1. AlGa7As8 (F-43m, No. 216), Ti on the Ga site, ordered alloy, 24g, 4 As first neighbours averaging 2.46 Å, elemental-reservoir limit with zero chemical potential offsets: rev-vdW-DF2 with HSE06 band edges (remark: not checked against measurements) energy of defect formation with the Fermi level at the gap centre 0.69 eV, lowest-formation-energy charge state at midgap 1 e
2. ZnMgO2 (Pmc2_1, No. 26), Nb on the Zn site, ordered alloy, chemical potentials referenced to the elemental phases: r2SCAN with HSE06 band edges (remark: an unsure finite-size correction; not checked against measurements) energy of defect formation with the Fermi level at the gap centre -2.32 eV, lowest-formation-energy charge state at midgap 3 e
3. AlGa3P4 (P-43m, No. 215), Co at an interstitial site, ordered alloy, chemical potentials referenced to the elemental phases: DFT-HSE06 (remark: a lower state may be missing; a hybrid suits this metal reservoir poorly; not checked against measurements) energy of defect formation with the Fermi level at the gap centre 1.20 eV, lowest-formation-energy charge state at midgap 1 e, E_form at the VBM (q = +1) 0.06 eV, E_form at the VBM (q = 0) 1.99 eV
4. Zn4SeS3 (P-43m, No. 215), H on the Se site, ordered alloy, chemical potentials referenced to the elemental phases: rev-vdW-DF2 with HSE06 band edges (remark: not checked against measurements) energy of defect formation with the Fermi level at the gap centre 2.82 eV, lowest-formation-energy charge state at midgap 1 e
5. hexagonal CdSe, Er on the Cd site, using elemental reference phases for the atomic chemical potentials: DFT-HSE06 (remark: the guest's 4f shell is frozen; not checked against measurements) energy of defect formation with the Fermi level at the gap centre -2.88 eV, lowest-formation-energy charge state at midgap 1 e, E_form at the VBM (q = +1) -3.68 eV
6. Zn3MgSe4 (P-43m, No. 215), Sc on the Mg site, ordered alloy, chemical potentials referenced to the elemental phases: DFT-HSE06 (remark: a hybrid suits this metal reservoir poorly; not checked against measurements) energy of defect formation with the Fermi level at the gap centre -0.82 eV, lowest-formation-energy charge state at midgap 1 e, E_form at the VBM (q = +1) -2.14 eV
7. HfZrO4 (P-1), interstitial Ag, an ordered alloy, with the pure elements as reservoirs: rev-vdW-DF2 with HSE06 band edges (remark: a lower state may be missing; not checked against measurements) energy of defect formation with the Fermi level at the gap centre 4.05 eV, lowest-formation-energy charge state at midgap 1 e
8. tetragonal TiBaO3, Ce on the Ti site, using elemental reference phases for the atomic chemical potentials: DFT-HSE06 (remark: the perfect host is probably unstable at 0 K; a hybrid suits this metal reservoir poorly; not checked against measurements) energy of defect formation with the Fermi level at the gap centre 0.00 eV, lowest-formation-energy charge state at midgap 0.00 e, E_form at the VBM (q = 0) 0.00 eV